First-principles data

With WC, we obtain for Sc₂CuAg (P4/mmm) (remark: doubtful: it includes the strain energy of another functional's geometry) an energy relative to the composition-weighted average of ScAg and ScCu in their Pm3̄m forms of 26.52 meV/atom.